Within HSE06 ΔSCF on r2SCAN+rVV10 geometries, an N atom (in a molecule with no bond to the surface; bonded to 2 H and 2 C; donating 2 H bonds to O) of intact adsorbed HNMe2 on SiO2(0001) (α-quartz, 9.7 geminal silanols/nm²) (coverage = 0.70/nm2) (remark: not checked against measurements) is found to have a core-level N 1s binding-energy shift (relative to N bonded to H and 2 C in gaseous HNMe2) of 1.93 eV.

Within PBEsol ΔSCF on r2SCAN+rVV10 geometries, an N atom (bonded to 2 C and Si, and to Ru of the surface) of intact adsorbed trimethyl(pyrrolidino)silane on bare Ru(0001) (coverage 0.99 per nm²) (remark: not checked against measurements) is found to have a core-level N 1s binding-energy shift (relative to N bonded to 2 C and Si in gaseous SiMe3(NC4H8), after adding the adsorbate-free surface's work function) of 0.81 eV.

Within PBEsol ΔSCF on r2SCAN+rVV10 geometries, an N atom (in H9NSi3; bonded to 3 Si, and to Mg of the surface) of reacted trisilylamine (rearranged) on bare MgO(100) (coverage 0.71 per nm²) (remark: not checked against measurements; other products may be lower) is found to have a core-level N 1s binding-energy shift (relative to N bonded to 3 Si in gaseous SiH3(NSi2H6)) of -2.49 eV.

Within r2SCAN ΔSCF on r2SCAN+rVV10 geometries, an N atom (in C3H8N; bonded to 2 C, and to Si of the surface) of the adsorbed product of the step Si-H* + Hf(NEtMe)4 → Si-NEtMe* + HfH(NEtMe)3 on H/Si(100)-(2×1) (1 ML, one H per dimer atom) (coverage = 0.85/nm2) (remark: not checked against measurements; the product may have lower forms) is found to have a core-level N 1s binding-energy shift (relative to N bonded to 2 C and Hf in gaseous Hf(NEtMe)4) of -0.06 eV, an initial-state part of the N 1s shift (relative to N bonded to 2 C and Hf in gaseous Hf(NEtMe)4) of 1.20 eV and a final-state (screening) part of the N 1s shift (relative to N bonded to 2 C and Hf in gaseous Hf(NEtMe)4) of -1.26 eV.

Within PBEsol ΔSCF on r2SCAN geometries, the H_i–V_Si pair in sinoite (Si2N2O) (charge -3, atom: N with 2 Si at 1.62 Å, 1.8 Å from the defect) (remark: such values missed their lab check) is found to have a core-level N 1s binding-energy shift (relative to the perfect crystal) of -4.37 eV.

Within PBEsol ΔSCF on r2SCAN geometries, the H_i–Si_B pair in c-BN (charge 0, atom: N with 3 B at 1.52 to 1.60 Å and 1 Si at 1.71 Å, 1.7 Å from the defect) (remark: such values missed their lab check) is found to have a core-level N 1s binding-energy shift (relative to the perfect crystal) of -0.24 eV.

Within HSE06 ΔSCF on r2SCAN geometries, the C_N–C_N pair in beta-Si3N4 (charge 0, on the N site with 3 Si at 1.73 Å, atom: N with 3 Si at 1.70 to 1.72 Å, 2.8 Å from the defect) (remark: such values missed their lab check) is found to have a core-level N 1s binding-energy shift (relative to the same site in the perfect crystal) of -0.33 eV and a core-level N 1s binding-energy shift (relative to the mean over N's sites in the perfect crystal) of -0.23 eV.

An N atom (bonded to 2 C and Mo, and to Al of the surface) of intact adsorbed Mo(NMe2)4 on a-Al2O3 (7.2 OH/nm²) (coverage = 0.90/nm2) was studied in r2SCAN ΔSCF on r2SCAN+rVV10 geometries (remark: not checked against measurements; one small patch, and a learned potential made the glass; the surface is metastable, as it has a lower form; at best metastable, as a reacted form is lower), where its core-level N 1s binding-energy shift (relative to N bonded to 2 C and Mo in gaseous Mo(NMe2)4) equals 0.61 eV, its initial-state part of the N 1s shift (relative to N bonded to 2 C and Mo in gaseous Mo(NMe2)4) equals 1.14 eV and its final-state (screening) part of the N 1s shift (relative to N bonded to 2 C and Mo in gaseous Mo(NMe2)4) equals -0.53 eV.

An N atom (bonded to 3 Si, and to Ti of the surface) of intact adsorbed trisilylamine on TiN(100) (clean surface) (coverage = 0.86/nm2) was studied in r2SCAN ΔSCF on r2SCAN+rVV10 geometries (remark: not checked against measurements; at best metastable, as a reacted form is lower), where its core-level N 1s binding-energy shift (relative to N bonded to 3 Si in gaseous SiH3(NSi2H6), after adding the adsorbate-free surface's work function) equals -2.03 eV, its initial-state part of the N 1s shift (relative to N bonded to 3 Si in gaseous SiH3(NSi2H6), after adding the adsorbate-free surface's work function) equals 0.34 eV and its final-state (screening) part of the N 1s shift (relative to N bonded to 3 Si in gaseous SiH3(NSi2H6), after adding the adsorbate-free surface's work function) equals -2.37 eV.

An N atom (bonded to 1 H at 1.03 Å, 2 Si at 1.84 to 2.10 Å and 1 Ga at 2.03 Å; 3.4 Å from the defect's centre; 1.4 Å into the amorphous Si3N4 from the interface at the Ga face (0001) of GaN) at a Ga dangling bond (backed by three N) (charge -1; 0.5 Å into the GaN from the interface at the Ga face (0001) of GaN) in a stack of slab of GaN with Si3N4-covered polar faces was studied in r2SCAN ΔSCF on HSE06 geometries (remark: atoms' shifts narrowly missed their lab check; one small model of the interface; the defect has rebonded away from its first site; includes this model's interface dipole), where its core-level N 1s binding-energy shift (relative to the mean line inside the GaN without the defect) equals 0.61 eV.

Within r2SCAN ΔSCF on r2SCAN+rVV10 geometries, an N atom (in C8H23N4Zr; bonded to 2 C and Zr, and to 2 W of the surface) of reacted Zr(NMe2)4 (split into C8H23N4Zr (on W) and H (on W)) on W(110) (clean surface) (coverage = 0.88/nm2) (remark: not checked against measurements; other products may be lower) is found to have a core-level N 1s binding-energy shift (relative to N bonded to 2 C and Zr in gaseous Zr(NMe2)4, after adding the adsorbate-free surface's work function) of 1.11 eV, an initial-state part of the N 1s shift (relative to N bonded to 2 C and Zr in gaseous Zr(NMe2)4, after adding the adsorbate-free surface's work function) of 3.73 eV and a final-state (screening) part of the N 1s shift (relative to N bonded to 2 C and Zr in gaseous Zr(NMe2)4, after adding the adsorbate-free surface's work function) of -2.62 eV.

An N atom (in NH2; bonded to 2 H, and to 2 Ir of the surface; one of 2 alike) of the adsorbed product of the step N2H4 → NH2* + NH2* (N2H4 dissociates at its N-N bond) on Ir(111) (clean surface) (coverage = 0.98/nm2) was studied in RPBE ΔSCF on r2SCAN+rVV10 geometries (remark: not checked against measurements; the product may have lower forms), where its core-level N 1s binding-energy shift (relative to N bonded to 2 H and N in gaseous N2H4, after adding the adsorbate-free surface's work function) equals -1.91 eV.